DFT results

[r²SCAN on HSE06 geometries] 4H-SiC [P63mc], Cl on C's site, 4H polytype, charge +2, spin 1/2, on the hexagonal site of C, about Cs symmetry: spin population summed over all C atoms = 0.27 electrons, spin population summed over all Cl atoms = 0.02 electrons, spin population summed over all Si atoms = 0.71 electrons